DFT results

manganese gallium sulfide (MnGa2S4), Fe dopant on a Mn site in a sheet, 1/4 substitution / DFT-PBE (remark: doubtful) / E_vac − E_F 5.66 eV
TaMoCo2 [Pmmm, orthorhombic] / DFT-PBEsol / mean atomic volume 13.1 Å^3/atom
zirconium sulfocarbide MAX phase(11-20), 8.5 Å thick / revPBE / E_vac − E_F 2.77 eV
CaCuP(11-20) [P63/mmc, hexagonal], 8.0 Å thick / DFT (r2SCAN) / E_vac − E_CBM 2.69 eV
Na4SeSO8 [F222, orthorhombic] / DFT-PBE / mean atomic volume 14.0 Å^3/atom
CsPbICl2 [P4/mmm, tetragonal] / DFT-PBE / polycrystalline transverse sound velocity 1.435 km/s / Θ_D (elastic) 136.0 K
In2GaAlAsP3 [Cm, monoclinic] / PBEsol+D3 (remark: doubtful: it includes the strain energy of another functional's geometry) / excess enthalpy over a mechanical mixture of Cm In2GaAlAs4 and Cm In2GaAlP4 1.271 meV atom⁻¹
ordered AlP0.5As0.5 [R3m, rhombohedral], Hg dopant on an Al site (next to 1 As and 3 P), biaxial ε_∥ = +4.5% in (0001) ({111} in cubic indices), 1/14 substitution / DFT-PBE (remark: doubtful: it includes the strain energy of another functional's geometry) / substitutional energy 1.93 eV
Si3C [P-4m2], neutral C vacancy, 32-atom cell / GFN1-xTB (tight binding) / mean density of states in a window of roughly ±0.4 eV centred on E_F 0.181 states/eV per atom
sodium yttrium sulfide (NaYS2) [R-3m, rhombohedral] / DFT (r2SCAN) / formation energy per atom -2.17 eV/atom
GeSi2C2Sn [P3m1, trigonal] / DFT-PBE / mean density of states in a window of roughly ±0.2 eV centred on E_F 0.126 states/eV per atom
AlSi2TaO8 [I-4m2] / DFT (LDA) / mean high-frequency relative permittivity 4.118 / polarization-averaged long-wavelength refractive index 2.029 / birefringence (n_e − n_o) 0.078
IrCo2NiAl4 [Pmmm] / DFT-PBEsol / formation energy per atom -0.71 eV/atom
GaAlSbBi, (11-20) film, about 9 Å thick (on the ordered crystal's own axes), with P for the outermost Bi / PBE+D3(BJ) / theoretical band gap 0.61 eV
Si2CGe(11-20) [R3m, rhombohedral], 6.9 Å thick / DFT-PBE / E_vac − E_F 4.45 eV
MgZnCd2O4 [Cmc21, orthorhombic] / MACE-MPA-0 (machine-learned potential) / formation energy per atom -1.65 eV/atom
Sn2Ge2H, isolated sheet, H → Br in the outermost H layer / DFT-PBEsol / E_vac − E_F 5.67 eV
InAlAsSb [Pmm2, orthorhombic], neutral As antisite on the In site, calculated in a cell of 32 atoms / revPBE / theoretical widest band gap in the vicinity of the Fermi level 0.273 eV / theoretical occupied-unoccupied gap 0.273 eV
NdRh2Si2 [I4/mmm, tetragonal], neutral missing Rh atom, calculated in a cell of 25 atoms / DFT-PBE / mean density of states in a window of roughly ±0.4 eV centred on E_F 0.485 states/eV per atom
Ba2LaSbO6 [C2/m], (010) surface, 6.1 Å film / rev-vdW-DF2 / ionization potential (IP) 4.73 eV
AlB2-type tantalum diboride [P6/mmm, hexagonal], +0.75% biaxial strain in the (0001) plane / DFT (r2SCAN) / mean density of states in a window of roughly ±0.4 eV centred on E_F 0.306 states/eV per atom
indium mononitride (InN) [Cmc21, orthorhombic], -2.25% biaxial strain in the (11-20) plane / DFT-PBE / theoretical occupied-unoccupied gap 0.000 eV
columbium (Nb), (110)-oriented surface, 4.7 Å thick / DFT-PBE / mean density of states in a window of roughly ±0.2 eV centred on E_F 1.421 states/eV per atom
hafnium(IV) sulfide (HfS2), Sb dopant on a S site in a sheet, x_Sb = 7.14% / DFT-PBEsol / E_vac − E_F 5.79 eV